compound, case, method, remark, segregation energy from the sixth atomic layer to the second atomic layer (negative if favourable) [eV]
H-covered AlN(0001) surface, "neutral P atom on N's site, 3/4 of top-layer atoms capped by H, 1.00 nm² supercell", HSE06-D3(BJ)//r2SCAN+rVV10, r2SCAN+rVV10 missed its lab check; includes a rearrangement of the surface, -1.99